{"compound": "In4 La1 Zn1", "space_group": "P21/m", "method": "DFT-r2SCAN", "La 5d contribution to N(EF) in states per eV per La atom": 0.62, "La 4f contribution to N(EF) in states per eV per La atom": 0.17, "Zn 3d contribution to N(EF) in states per eV per Zn atom": 0.011, "In 5s contribution to N(EF) in states per eV per In atom": 0.096, "In 5p contribution to N(EF) in states per eV per In atom": 0.28}
{"compound": "Ag2 Au1 Sb1", "space_group": "I4/mmm", "method": "DFT-r2SCAN", "4d orbital population per Ag atom (occupied states)": 9.9, "occupied Ag 4d band center relative to the Fermi level [eV]": -4.93, "5d orbital population per Au atom (occupied states)": 9.7, "occupied Au 5d band center relative to the Fermi level [eV]": -4.67, "5s orbital population per Sb atom (occupied states)": 1.8, "occupied Sb 5s band center relative to the Fermi level [eV]": -9.51}
{"compound": "Cl6 K1 Pb2 Rb1", "space_group": "Amm2", "method": "DFT-r2SCAN", "r2SCAN band gap without spin-orbit coupling [eV]": 2.94}
{"compound": "Sc4VRu5", "space_group": "P4/mmm", "method": "DFT-r2SCAN", "3d orbital population per Sc atom (occupied states)": 1.8, "occupied Sc 3d band center relative to the Fermi level [eV]": -1.90, "3d orbital population per V atom (occupied states)": 3.7, "occupied V 3d band center relative to the Fermi level [eV]": -2.48, "4d orbital population per Ru atom (occupied states)": 7.5, "occupied Ru 4d band center relative to the Fermi level [eV]": -2.01}
{"compound": "B1 Ga1 Li2 O4", "space_group": "I-4", "method": "DFT-r2SCAN", "gallium electric field gradient (Vzz) [×10²¹ V/m²]": -0.53, "asymmetry parameter η of the Ga EFG tensor": 0.00, "unsigned quadrupole coupling constant (QCC) of Ga [MHz]": 2.19, "highest-frequency Ga NQR line [MHz]": 1.10, "boron electric field gradient (Vzz) [×10²¹ V/m²]": 0.025, "asymmetry parameter η of the B EFG tensor": 0.00}
{"compound": "Cr8 V1", "space_group": "I4/mmm", "method": "DFT-r2SCAN", "K0 [GPa]": 118}
{"compound": "LaPdCuAs2", "space_group": "I-4m2", "method": "DFT-r2SCAN", "average Bader charge of La [e]": 1.59, "average Bader charge of Pd [e]": -0.39, "average Bader charge of Cu [e]": 0.18, "average Bader charge of As [e]": -0.69}
{"compound": "In1 O3 Rb3", "space_group": "C2/m", "method": "r2SCAN shifted to the HSE06 gap", "refractive index at 589 nm in a direction 37° from the a axis": 1.74, "index of refraction for b-polarized light (589 nm)": 1.79, "RI at 589 nm (48° from the c axis)": 1.80}